Simulation summary

DD-PBE0 run on F on O's site in amorphous In-Ga-Zn oxide (In:Ga:Zn = 5:1:3) (remark: a learned potential made the glass; not checked against measurements; the sites that gave a value needn't be typical; some of the neutral vacancies are shallow in r2SCAN, and may ionise in a larger cell) finished: standard deviation over sites of the Fermi level, counted upwards from the conduction band minimum, at which the ion takes two electrons and parts into a neutral O vacancy and a distant ion (charge +1) = 0.27 eV